DFT results

TASK predicts that an O dangling bond (backed by one Si) with added F near the interface of SiO2 on Si(001) (model 2) (d_int = 3.8 Å (in a-SiO2, from interface #2)) (remark: one site in one model; one charge is only metastable; a lower structure may be missing; the passivant doesn't stay bonded at the defect; the defect moves or rebonds away from this site; a nearby site is lower; a lower state of another sort isn't counted; its depth differs with its charge; the same calculation in HSE06 missed its lab check) has a 0/-1 CTL with respect to the VBM of Si of -2.04 eV. HSE06 gives the H-decorated V_O near the interface of HfO2/SiO2/Si(001), model 2 (interface 1 (upper Si(001) against SiO2) + 1.0 Å into a-SiO2) (remark: one site in one model; one charge is only metastable; this method missed its lab check) a 0/-1 CTL with respect to the VBM of Si of 1.29 eV. r2SCAN gives H_i in the interfacial region of Si2N2O on Si(001) (d = 2.7 Å into Si from interface 1, N-bonded (1) for q = +1, Si-bonded (1) for q = -1) (remark: one site in one model; its depth differs with its charge; the same calculation in HSE06 missed its lab check) a +1/-1 CTL with respect to the VBM of Si of 0.68 eV. HSE06 predicts that the (V_O + H) complex near the interface of a Hf0.5Zr0.5O2/SiO2 stack on a Si(001) substrate (0.1 Å into the amorphous SiO2 from interface 2, the first interface of SiO2 with Hf0.5Zr0.5O2) (remark: one site in one model; one charge is only metastable; the passivant doesn't stay bonded at the defect; its depth differs with its charge; this method missed its lab check) has a +3/+1 CTL with respect to the VBM of Si of -0.44 eV and a +2/+1 CTL with respect to the VBM of Si of -1.58 eV.